First-principles data

W(110) (clean surface), reaction MoO2Br2 → MoO2Br* + Br* at a full inhibitor layer of (dimethylamino)trimethylsilane (bound by SiMe3(NMe2) → SiC5H14N* + ½ H2; 2.0 per nm²), 1.48 nm² cell | rev-vdW-DF2//r2SCAN+rVV10 (remark: not checked against measurements; a higher saddle may lie on the way) | transition-state energy referenced to the reactants at infinite separation: -3.59 eV | Ea from the adsorbed state: 0.38 eV | transition-state energy difference between the inhibited and uninhibited surfaces (inhibited − uninhibited, each at its best site): 1.44 eV
bare (100) face of TiN, reaction Ru(tmm)(CO)3 → Ru(tmm)(CO)2* + CO* (Ru(tmm)(CO)3 = tricarbonyl(trimethylenemethane)ruthenium) at a full inhibitor layer of pinacolborane (bound by HBpin → HBpin*; 2.2 per nm²), 1.78 nm² cell | optB88-vdW//r2SCAN+rVV10 (remark: not checked against measurements; from a constrained structure, not a true saddle) | transition-state energy referenced to the reactants at infinite separation: 0.74 eV | Ea from the adsorbed state: 1.25 eV | transition-state energy difference between the inhibited and uninhibited surfaces (inhibited − uninhibited, each at its best site): 1.31 eV
amorphous HfO2 with 6.7 OH per nm², reaction Hf(NO3)4 → Hf(NO3)3* + NO3* at a full inhibitor layer of acetic acid (bound by AcOH + OH* → C2H3O2* + H2O; 6.7 per nm²), less one molecule per cell,, 1.19 nm² cell | optB88-vdW//r2SCAN+rVV10 (remark: not checked against measurements; an unconfirmed saddle; one patch of a glass that a learned potential made) | transition-state energy referenced to the reactants at infinite separation: 0.17 eV | Ea from the adsorbed state: 1.80 eV | transition-state energy difference between the inhibited and uninhibited surfaces (inhibited − uninhibited, each at its best site): 2.27 eV
a-Si₃N₄ with an areal density of 4.3 per nm² for NH₂ and 4.3 per nm² for NH, reaction C8H18O3P* + H2 → OctPO3H2 + H* at a full inhibitor layer of octylphosphonic acid (bound by OctPO3H2 + NH2* → PC8H18O3* + NH3; 4.3 per nm²), 1.16 nm² cell | optB88-vdW//r2SCAN+rVV10 (remark: r2SCAN+rVV10 missed its lab check on layers' densities and losses; its edge-sharing tetrahedra may be unusually reactive; one patch of a glass that a learned potential made; the slab has a lower form) | transition-state energy referenced to the reactants at infinite separation: 2.49 eV | largest on-path barrier, referenced to a local minimum along the path: 2.21 eV | reaction energy with the products still adsorbed, referenced to the separated reactants: 0.94 eV | reaction energy from the separated reactants to the separated products: 3.64 eV | E_des of the gaseous product: 2.70 eV